| Formula | System | Method | Remark | Mo 3d5/2 binding energy (referenced to the Fermi level, calibrated to one measured line) [eV] | Mo 3d5/2 core-level shift with respect to the substrate line [eV] |
|---|---|---|---|---|---|
| p(2×1)-O/Mo(110) (0.5 ML, threefold hollow) | surface Mo atom (bonded to O and 10 Mo, and to N of the adsorbate; 1.0 Å below the adsorbate-free surface's top heavy atom) beside reacted Hf(NEt2)4 (split into C12H30HfN3 (on O) and C4H10N (on Mo)), adsorbed at an areal density of 0.55/nm² | PBEsol ΔSCF on r²SCAN+rVV10 geometries | its lab check passed, but had no case like this; other products may be lower | 228.10 | 0.21 |